First-principles data

Within DFT (PBEsol), tetragonal Cr<sub>2</sub>MoNbN<sub>2</sub> [P4mm] (-1% biaxial strain in the (001) plane) is found to have an electronic density of states near the Fermi level (within about 0.2 eV) of 0.401 states/eV per atom, an energy difference ΔE with respect to the unstrained lattice of 5.603 meV per atom and an average in-plane normal stress (+ tensile, − compressive) of -8.233 GPa.

tetragonal MnMoCaP<sub>2</sub> [I-4m2] (on the lattice of CaCrMnP2) was studied in MS-PBEl, where its electronic density of states near the Fermi level (within about 0.2 eV) equals 0.496 states/eV per atom, its spin polarization near E<sub>F</sub> equals 4.89 % and its max. atomic spin moment m<sub>s</sub> equals 2.485 μ_B.